According to r²SCAN, Mo at the Σ11 (113)[1-10] symmetric tilt grain boundary in fcc Cu (substituting for Cu, 1.18 solute atoms per nm²) has a minimum Mo-Cu internuclear distance of 2.57 angstrom, a Bader charge of the Mo solute of 0.58 e and a normal expansion relative to the clean grain boundary of 0.05 angstrom.